DFT results

ordered CsSn0.5Ge0.5Te2 (space group P21/c, #14) (temperature: 300) was studied in r²SCAN+rVV10, where its r2SCAN-BTE phonon thermal conductivity at 300 K, maximised over all directions equals 0.21 W/(m·K), its isotropic average of the lattice thermal conductivity tensor at 300 K without isotopic disorder (phonon Boltzmann equation, r2SCAN meta-GGA) equals 0.21 W/(m·K), its proportion of heat-carrying phonon scattering due to four-phonon interactions in an r2SCAN BTE calculation at 300 K equals 15.8 %, its r2SCAN BTE mean free path Λ50 at 50% thermal conductivity accumulation at 300 K equals 4.4 nm, its lattice contribution to the thermal conductivity along a at 300 K (Boltzmann transport, r2SCAN functional) equals 0.20 W/(m·K) and its κ_lat,b (300 K, BTE, r2SCAN) equals 0.20 W/(m·K).